First-principles data

LDA run on Au2GeS3 (Cc) (remark: doubtful: it includes the strain energy of another functional's geometry) finished: formation energy = -0.12 eV per atom
PBE run on ScInGa2O6 (P-3m1) (remark: doubtful: it includes the strain energy of another functional's geometry) finished: formation energy = -2.15 eV per atom
PBE run on GeSn2O3 (P21/m) finished: formation energy = -1.19 eV per atom
MACE-MPA-0 (machine-learned potential) run on NaBiO2 (P21/m) finished: formation energy = -1.41 eV per atom
MACE-MPA-0 (machine-learned potential) run on LiPdSi2 (Cmcm) (remark: doubtful: it relaxed to a cell whose proportions differ from the given one's by over 8%) finished: formation energy = -0.33 eV per atom
LDA run on Fe5Co3 (Im-3m) (remark: doubtful: it includes the strain energy of another functional's geometry) finished: formation energy = 0.01 eV per atom
MS2 run on fluorite-type PtIn2 finished: formation energy = -0.51 eV per atom
PET-OMat-S (machine-learned potential) run on Mg2Cu4S3Te3 (P3m1) finished: formation energy = -0.47 eV per atom